Calculated properties

HSE06 gives Al on Zn's site next to a vacancy of Zn in wurtzite ZnO (P63mc) (charge 0, spin 1/2, about C1 symmetry, nucleus: Zn with 4 O at 1.93 to 2.01 Å, 2.01 Å from the atom with the most spin) (remark: the isotropic part lacks core polarization) a ⁶⁷Zn A-tensor principal value closest to zero of -13.0 MHz, a principal component of A(⁶⁷Zn) with the second-largest absolute value of -18.9 MHz and a largest-magnitude principal value of the ⁶⁷Zn hyperfine tensor of -19.8 MHz.

HSE06 gives the F_i–F_i pair in InGaZnO4 (P2/m) (Ga and Zn ordered in rows, charge -1, spin 1/2, about Cs symmetry, nucleus: Zn with 6 O at 2.00 to 2.29 Å, 2.24 Å from the atom with the most spin) (remark: this charge is never the stable one; the isotropic part lacks core polarization) a ⁶⁷Zn A-tensor principal value closest to zero of -18.2 MHz, a principal component of A(⁶⁷Zn) with the second-largest absolute value of -21.1 MHz and a largest-magnitude principal value of the ⁶⁷Zn hyperfine tensor of -24.3 MHz.